Simulation summary

| crystal | space group | method | electron effective mass m$_{n}$* (density of states) [m_0] | electron effective density of states (Nc) at 300 K [cm⁻³] | energy offset of the second conduction band from the first [eV] | effective mass of a hole (m*$_{h}$) [m_0] | valence-band density-of-states effective mass [m_0] | effective density of states in the valence band at 300 K [cm⁻³] |
|---|---|---|---|---|---|---|---|---|
| lithium zirconium sulfide Li$_{4}$ZrS$_{4}$ | C2/m, #12 | r2SCAN | 2.6 | 1.1e+20 | 1.38 | 0.69 | 1.1 | 2.8e+19 |